We ran HSE on an O vacancy with added 2 H near the interface of SiO2 on Si(001) (model 2) (1.4 Å into the amorphous SiO2 from interface 1) (remark: one site in one model; a metastable level; the passivant doesn't stay bonded at the defect; this method missed its lab check) and found that its transition level above valence band of Si (+2/+1) is 0.61 eV.
When an N dangling bond backed by two Si in which S replaces the N, near the interface of Si2N2O on Si(001) (a-Si2N2O side of interface 1, d = 0.4 Å) is calculated with HISS (remark: one site in one model; a metastable level in HSE06; the defect moves or rebonds away from this site; a nearby site is lower; a lower state of another sort isn't counted; includes a wider rearrangement of the stack; its depth differs with its charge; the same calculation in HSE06 missed its lab check), the transition level above valence band of Si (+2/+1) is 1.01 eV.
We ran HISS on a Si vacancy with added 2 H near the interface of HfO2 on Si(001) (3.1 Å into the Si from interface 1, the upper (001) face of Si against HfO2) (remark: one site in one model; a metastable level in HSE06; the passivant doesn't stay bonded at the defect; includes a wider rearrangement of the stack; its rebonding leaves an atom further out short of a bond; its depth differs with its charge; the same calculation in HSE06 missed its lab check) and found that its transition level above valence band of Si (+4/+3) is 0.66 eV.
We ran HSE on H interstitial near the interfaces of Hf0.5Zr0.5O2 on SiO2 on Si(001) (d = 0.7 Å into a-SiO2 from interface #1, Si(001) (upper face)/SiO2, CN = 2 (to Si) for q = +1, CN = 1 (to Si) for q = -1) (remark: one site in one model; a metastable level; its rebonding leaves an atom further out short of a bond; its depth differs with its charge; this method missed its lab check) and found that its transition level above valence band of Si (+1/0) is 0.79 eV, its transition level below conduction band of Si (+1/0) is 0.33 eV, its transition level above valence band of amorphous SiO2 (+1/0) is 4.71 eV, its transition level below conduction band of amorphous SiO2 (+1/0) is 2.77 eV, its transition level above valence band of amorphous Hf0.5Zr0.5O2 (+1/0) is 3.90 eV and its transition level below conduction band of amorphous Hf0.5Zr0.5O2 (+1/0) is 1.41 eV.
We ran HISS on interstitial C near the interface of HfO2/SiO2 on Si(001) (model 2) (0.1 Å into the amorphous SiO2 from interface 3, the second interface of SiO2 with HfO2, bonded to 2 O + 1 Si at charge +2, bonded to 1 Hf + 1 O + 1 Si at charge -1) (remark: one site in one model; includes a wider rearrangement of the stack; the same calculation in HSE06 missed its lab check) and found that its transition level above valence band of Si (0/-1) is 1.32 eV.
When a Si vacancy near the interface of Si4O5N2 on Si(001) (1.0 Å into the Si from interface 1, at a site bonded to 1 O + 3 Si) is calculated with HISS (remark: one site in one model; one charge is only metastable; a nearby site is lower; a lower state of another sort isn't counted; not converged with the cell's size; the same calculation in HSE06 missed its lab check), the transition level above valence band of Si (-1/-2) is 1.92 eV.
When a single Si vacancy in the near-interface region of Si3N4 on (111)-oriented Si (4.6 Å into Si from interface 1, 4-fold Si-coordinated site) is calculated with r²SCAN (remark: one site in one model; one charge is only metastable; a nearby site is lower; a lower state of another sort isn't counted; the same calculation in HSE06 missed its lab check), the transition level above valence band of Si (+2/+1) is -0.48 eV and the transition level above valence band of Si (+1/0) is -0.15 eV.
When an O vacancy near the interface of ZrO2 on SiO2 on Si(001) (0.8 Å on the a-SiO2 side of interface 3, the second one between SiO2 and ZrO2, at a site bonded to 1 Si + 2 Zr) is calculated with HISS (remark: one site in one model; a metastable level in HSE06; not converged with the cell's size; the same calculation in HSE06 missed its lab check), the transition level above valence band of Si (+2/+1) is 0.51 eV.